Crystal & Space group & Case & Functional & Tensile surface stress averaged over directions [N/m] \\
\hline
monoclinic V2Sr2O7 (010) & C2/m & Sr termination above 2 O & DFT (r2SCAN) & 0.1 \\